Simulation summary

rev-vdW-DF2 gives the band of the bend of OH bonded to Si (one mode per cell) at the reacting site after the step O-H* + Hf(NEt2)4 → O-Hf(NEt2)3* + HNEt2 on hydroxylated α-cristobalite SiO₂(101) (single silanols, 4.9 OH/nm²) (simulation cell of 1.6 nm²) (remark: such values missed their lab check in r2SCAN+rVV10; the product may have lower forms) a harmonic wavenumber of 1215 cm^-1.